Calculated properties

| Compound | Theory | Remark | Result |
|---|---|---|---|
| adjacent Nb_W–P_S complex in free-standing monolayer 2H-WS₂ | rev-vdW-DF2 | - | stable charge state at midgap Fermi level -1 e |
| a single Al adatom at a B step (with a triangular microfacet) of Hf(0001) | RPBE | the same calculation in r2SCAN+rVV10 missed its lab check on metal adatoms | ΔE_ads at the bottom of the step, from the free atom (negative for exothermic adsorption) -3.890 eV |